near-interface V_Si in a SiO₂/Si₀.₅Ge₀.₅(001) stack (Si₀.₅Ge₀.₅ strained to Si), 2.2 Å from interface 1 on the Si₀.₅Ge₀.₅ side, at a site with 2 Ge and 2 Si nearest neighbours
functional: TASK
remark: one site in one model; shallow levels aren't counted
thermodynamically stable charge state for E_F at the Si₀.₅Ge₀.₅ valence band maximum: 0.00 e
q (E_F at Si₀.₅Ge₀.₅ CBM): -2 e